{"formula": "Zn5Mg3O8", "sg": "#6", "case": "Mg-site La (La_Mg) (site 2 of 3), 1 in 6", "xc": "LDA", "remark": "doubtful: it includes the strain energy of another functional's geometry", "energy of substitution [eV]": -0.11}
{"formula": "AlSc5N6", "sg": "#12", "case": "N-site C (C_N) (next to 6 Sc), 1 in 12", "xc": "LDA", "remark": "doubtful: it includes the strain energy of another functional's geometry", "energy of substitution [eV]": 4.76}
{"formula": "BiSb3Te6", "case": "Te-site Cl (Cl_Te) (site 2 of 6) in a sheet, 1 in 12", "xc": "PET-OMat-S (machine-learned potential)", "energy of substitution [eV]": -0.65}
{"formula": "ZrTiSrBaO6", "sg": "#216", "case": "Ti-site Bi (Bi_Ti), 1 in 4", "xc": "revPBE", "remark": "doubtful: it includes the strain energy of another functional's geometry", "energy of substitution [eV]": 7.50}
{"formula": "Hf2AgLaO6", "sg": "#31", "case": "O-site Cl (Cl_O) (site 3 of 4), 1 in 24", "xc": "PBE", "remark": "doubtful", "energy of substitution [eV]": 4.24}
{"formula": "ZnHg2Te3", "sg": "#8", "case": "Zn-site Cd (Cd_Zn), 1 in 5", "xc": "revPBE+D3", "energy of substitution [eV]": -0.06}
{"formula": "Sn3GeSi2N8", "sg": "#6", "case": "Si-site B (B_Si) (site 1 of 2), 1 in 4", "xc": "MACE-MPA-0 (machine-learned potential)", "energy of substitution [eV]": 1.65}
{"formula": "GaIn2Sc2N5", "sg": "#8", "case": "N-site O (O_N) (site 4 of 5), 1 in 15", "xc": "PW91", "remark": "doubtful: it includes the strain energy of another functional's geometry", "energy of substitution [eV]": -1.73}